* InGaZnO4 in a low-density amorphous state at 5.53 g/cm³, Zn atom (neighbours O at 1.96, 1.97, 2.02 and 2.09 Å; nearest metal Ga at 3.11 Å), defect-free, melt-quenched sample 7: r2SCAN ΔSCF (remark: not checked against measurements; a learned potential made the glass) core-level Zn 2p binding-energy shift (relative to its element's mean in the defect-free film) 0.07 eV